Calculated properties

[PBEsol on HSE06 geometries] alpha-Al₂O₃, La–Si defect pair (LaAl–SiAl), charge 0, spin 1/2, about C1 symmetry, nucleus: O with 1 Si at 1.72 Å and 3 Al at 1.92 to 2.09 Å, 1.72 Å from the atom with the most spin (remark: this charge is never the stable one): isotropic part of the ¹⁷O hyperfine tensor = -69.0 MHz, ¹⁷O anisotropic HFCC A_aniso (A∥ = A_iso + 2A_aniso) = -6.20 MHz, N↑ − N↓ in the atom's Voronoi cell = 0.041 electrons
[DD-PBE0 on HSE06 geometries] m-HfO₂, Os-for-Hf substitution (OsHf), charge 0, spin 1, about C1 symmetry, nucleus: O with 1 Os at 2.09 Å and 3 Hf at 2.16 to 2.29 Å, 2.09 Å from the atom with the most spin: isotropic part of the ¹⁷O hyperfine tensor = -6.11 MHz, ¹⁷O anisotropic HFCC A_aniso (A∥ = A_iso + 2A_aniso) = 2.77 MHz, ¹⁷O quadrupolar coupling constant C_Q = -2.83 MHz, N↑ − N↓ in the atom's Voronoi cell = 0.062 electrons
[DD-PBE0 on HSE06 geometries] monoclinic O₂Zr, Ru-for-Zr substitution (RuZr), charge -3, spin 1/2, about C1 symmetry, nucleus: O with 3 Zr at 2.07 to 2.16 Å, 2.99 Å from the atom with the most spin (remark: this charge is never the stable one): isotropic part of the ¹⁷O hyperfine tensor = -18.1 MHz, ¹⁷O anisotropic HFCC A_aniso (A∥ = A_iso + 2A_aniso) = -3.34 MHz, ¹⁷O quadrupolar coupling constant C_Q = -0.45 MHz, N↑ − N↓ in the atom's Voronoi cell = 0.028 electrons